Within HSE06, ZnCdCa₃As₂S₂ (R3̄m) is found to have a calculated band gap of 1.5 eV.
Ga₃RbO₅ (R3̄c) was studied in HSE06, where its calculated band gap equals 4.6 eV.